Calculated properties

Within SevenNet-l3i5 (machine-learned potential), Cu2HgSiSeS2Te [Cm, No. 8] (-1.5% uniaxial strain along [100]) is found to have a mean atomic volume of 22.7 Å³ per atom. Within HSE06 hybrid DFT, Mg2Ni3Si [R-3m] is found to have a mean atomic volume of 13.0 Å³ per atom. Within r2SCAN meta-GGA, Al3GaC2O2 [Fmm2, No. 42] (+0.8% uniaxial strain along [010]) is found to have a mean atomic volume of 11.5 Å³ per atom. Pb2Nb2O7 [Cmc2_1, No. 36] was studied in HISS, where its mean atomic volume equals 14.1 Å³ per atom. Within SOGGA11, Ti3Ir2ZnGa2Al [Amm2, No. 38] is found to have a mean atomic volume of 15.7 Å³ per atom. Al4AsBi3 [Pmm2, No. 25] was studied in r2SCAN meta-GGA, where its mean atomic volume equals 29.6 Å³ per atom. Within DFT-LDA, Ag2TeBr6 [R-3, No. 148] is found to have a mean atomic volume of 25.7 Å³ per atom. Within r2SCAN meta-GGA, Pd2CuIn [P4/mmm] is found to have a mean atomic volume of 15.2 Å³ per atom. Within HSEsol+SOC, Ir3Ru [Imm2, No. 44] is found to have a mean atomic volume of 13.6 Å³ per atom. Within MACE-MPA-0 (machine-learned potential), YZrZn6 [P-6m2, No. 187] is found to have a mean atomic volume of 17.5 Å³ per atom. BaLaNi2Bi2 [P-3m1] was studied in GGA-PBEsol, where its mean atomic volume equals 26.4 Å³ per atom. Zn2TiSnO6 [R3, No. 146] was studied in r2SCAN+D3(BJ), where its mean atomic volume equals 10.8 Å³ per atom. Within rVV10, Hf2Cl4I3Br [P1] is found to have a mean atomic volume of 33.3 Å³ per atom. SnSTe [I2_12_12_1, No. 24] (-1% uniaxial strain along [100]) was studied in r2SCAN meta-GGA, where its mean atomic volume equals 35.1 Å³ per atom. In10PN [P2/m, No. 10] was studied in r2SCAN meta-GGA, where its mean atomic volume equals 23.9 Å³ per atom. IrCu2Al [F-43m] was studied in HSE12s, where its mean atomic volume equals 12.9 Å³ per atom. Within PET-OMAD-S (machine-learned potential), K4CdN2 [R-3m, No. 166] is found to have a mean atomic volume of 24.6 Å³ per atom. Hf3Al2B4 [R32, No. 155] was studied in r2SCAN+SOC, where its mean atomic volume equals 12.4 Å³ per atom. Li3GdAs2 [P-3m1, No. 164] was studied in PET-OMat-S (machine-learned potential), where its mean atomic volume equals 17.9 Å³ per atom. NaCaAt3 [P6_3/mmc, No. 194] (at 3 GPa) was studied in LAK, where its mean atomic volume equals 41.8 Å³ per atom. AgSn3 [R-3m] was studied in OFR2, where its mean atomic volume equals 25.1 Å³ per atom. MgCu2SiSeTe3 [Cm] was studied in PET-MAD-S 1.6 (machine-learned potential), where its mean atomic volume equals 26.2 Å³ per atom. Within mBEEF, Ba2ZnSeO6 [Fm-3m, No. 225] is found to have a mean atomic volume of 12.9 Å³ per atom. Within mBEEF, Zr2C [R-3m, No. 166] is found to have a mean atomic volume of 17.2 Å³ per atom. Within r2SCAN meta-GGA, LaPtIn3 [I4mm, No. 107] (-2% biaxial strain in the (001) plane) is found to have a mean atomic volume of 24.5 Å³ per atom. BaLaCu4 [P6/mmm] was studied in SG4, where its mean atomic volume equals 21.7 Å³ per atom. ordered Mg0.5Hg0.5Te [P-4m2, No. 115] (-0.5% biaxial strain in the (001) plane) was studied in r2SCAN meta-GGA, where its mean atomic volume equals 34.5 Å³ per atom. Within r2SCAN meta-GGA, SrHgSn [P63mc] (-2% uniaxial strain along [0001]) is found to have a mean atomic volume of 29.0 Å³ per atom. B4NP2Sb [P3m1, No. 156] was studied in PET-OMat-S (machine-learned potential), where its mean atomic volume equals 11.9 Å³ per atom. BiAsTe [C2/m, No. 12] (at 1 GPa) was studied in HSE06+D3(BJ), where its mean atomic volume equals 28.7 Å³ per atom. Within rigid-ion Morse (force field), Ca3MgO4 [Cmmm, No. 65] (-1.6% uniaxial strain along [001]) is found to have a mean atomic volume of 12.6 Å³ per atom. Within TM, Pb2SnSSe2 [P-3m1, No. 164] is found to have a mean atomic volume of 27.2 Å³ per atom.